Computed values

formula & symmetry & functional & density of states within about 0.2 eV of the Fermi level [states/eV per atom] \\
\hline
Pt$_3$Cd$_3$Ga$_2$ & Pm & PBE & 0.416 \\